MnCo2Ga8 [Cmmm], (110) surface, 12.8 Å film
functional: PBEsol+DMFT
largest long-lived d-shell local moment in the paramagnetic state: 1.410 μB
maximum equal-time d-shell moment: 2.315 μB
quasiparticle mass enhancement factor m*/mb: 1.928

orthorhombic CsRb2MgBr5 [Immm, orthorhombic], (100)-oriented surface, 10.5 Å slab
functional: HSE06
mean nearest-neighbor separation: 2.926 Å
slab thickness between the outermost nuclei: 8.770 Å
minimum interatomic distance: 2.614 Å

Hg8N4ICl3 [P-3m1]
functional: HSE06
calculated energy gap: 1.95 eV

Ba2ZnBi2 [Cmc21], (100) surface, 7.3 Å film
functional: PBEsol
mean nearest-neighbor separation: 3.019 Å
slab thickness between the outermost nuclei: 6.574 Å
minimum interatomic distance: 2.657 Å

TiGeO4 [Cm], neutral O vacancy (site 5 of 8), 36-atom cell, from the pure elements
functional: HSE06
E_f: 5.13 eV

orthorhombic BaCuMnSe3 [Cmcm, orthorhombic], (110)-oriented surface, 3.8 Å slab
functional: HSE06
highest spin magnetic moment among all atomic sites: 4.263 μB

fergusonite LuNbO4, Mn substituting for Lu (MnLu), 1/4 substitution
functional: r²SCAN
total magnetic moment per cell: 4 μB
highest spin magnetic moment among all atomic sites: 3.484 μB

rhombohedral ZrSe2 [R-3m, rhombohedral], 2D slab, 4-layer stack
functional: HSE06+D3
remark: doubtful
effective mass of electrons: 0.37 mₑ

NbMo4SSe9, neutral antisite Nb on the Mo sublattice (NbMo) (next to 6 Se) in a sheet, calculated in a cell of 30 atoms
functional: GFN1-xTB (tight binding)
density of electronic states g(E) within roughly 0.4 eV on either side of the Fermi level: 0.734 states/eV per atom

orthorhombic Nb5Ge [Cmmm, orthorhombic]
functional: r²SCAN
density of electronic states g(E) within roughly 0.2 eV on either side of the Fermi level: 0.753 states/eV per atom

rhombohedral SrNiSi2 [R-3m, rhombohedral]
functional: HSE06
calculated energy gap: 0.00 eV

rhombohedral KBiSSe [R3m, rhombohedral], (11-20)-oriented surface, 4.2 Å slab
functional: r²SCAN
VBM depth below vacuum: 4.65 eV

orthorhombic Sr2IrAuIn4 [Amm2, orthorhombic], neutral missing Au atom (VAu), calculated in a cell of 32 atoms
functional: r²SCAN
avg. 1NN radial relaxation around the defect (+ outward, − inward): -0.057 Å
largest host-atom relaxation distance: 0.176 Å

Cd3SSe2 [P3m1], Ga substituting for Cd (site 3 of 6), 1 in 18
functional: AM05
remark: doubtful: it includes the strain energy of another functional's geometry
substitutional energy: 0.68 eV

tetragonal ZrGa2Al [I-4m2, tetragonal], (100)-oriented surface, 5.8 Å slab
functional: HISS
calculated energy gap: 0.00 eV

monoclinic Bi6Sb4SeS [C2/m, monoclinic]
functional: r2SCAN+rVV10
density of electronic states g(E) within roughly 0.4 eV on either side of the Fermi level: 0.452 states/eV per atom